DFT results

| formula | space group | theory | result |
|---|---|---|---|
| TiTe2 | P63/mmc | rev-vdW-DF2 | density of states within about 0.2 eV of the Fermi level 0.509 states/eV per atom; energy relative to the octahedral (1T) structure 116.5 meV/atom |
| CoTaZrSi2 | I-4m2 | mBEEF | density of states within about 0.2 eV of the Fermi level 0.479 states/eV per atom; spin polarisation near the Fermi level 3.07 %; largest spin moment on one atom 1.442 μB |